When dissociative electron attachment to gas-phase GeBr producing Ge⁻ and Br is calculated with PBE0-D3(BJ)//ωB97X-D3(BJ) (remark: not checked against measurements), the thermochemical threshold energy at 0 K is 2.26 eV.